When WRu2Cu (Cmcm) is calculated with TM (remark: doubtful: it includes the strain energy of another functional's geometry), the formation energy is 0.1 eV/atom.
We ran DFT-PBEsol on Mg2NiAu (Fm-3m) and found that its formation energy is -0.3 eV/atom.